When a S_{I} center (site 3 of 4) in AgInI4 (space group P-3m1) (1/24 substitution) is calculated with MACE-MPA-0 (machine-learned potential) (remark: doubtful: it includes the strain energy of another functional's geometry), the substitution energy is 0.04 eV.
When P substituting for S (next to 3 Ta) in TaWS4 (space group P-6m2) (1 in 16) is calculated with rev-vdW-DF2, the substitution energy is 2.19 eV.
When Bi substituting for W in TiW2CN2 (space group P-6m2) (1 in 8) is calculated with rev-vdW-DF2 (remark: doubtful: it includes the strain energy of another functional's geometry), the substitution energy is 7.92 eV.
When an In_{Zn} center (next to 5 Pt and 1 Zn) in Pt3Zn3Ge2 (space group Pm) (1/12 substitution) is calculated with r²SCAN (remark: doubtful: it includes the strain energy of another functional's geometry), the substitution energy is -0.28 eV.
We ran GGA-PBE on a Bi_{Sn} center in ordered SnS0.5Te0.5 (space group R-3m) (1/14 substitution) (remark: doubtful: it includes the strain energy of another functional's geometry) and found that its substitution energy is 0.73 eV.
When a Ga_{Sn} center (site 2 of 2) in ordered Sn0.75Ge0.25O2 (space group Immm) (1/6 substitution) is calculated with r2SCAN+D3(BJ) (remark: doubtful: it includes the strain energy of another functional's geometry), the substitution energy is 1.97 eV.
When a Mg_{Cu} center in CuCd2GaS4 (space group I-42m) (1/5 substitution) is calculated with PET-MAD-S 1.6 (machine-learned potential), the substitution energy is -1.88 eV.
We ran r²SCAN on a Ga_{Al} center (next to 9 Al and 5 Ru) in Ru2Al3 (space group I4/mmm) (1/27 substitution) and found that its substitution energy is 0.63 eV.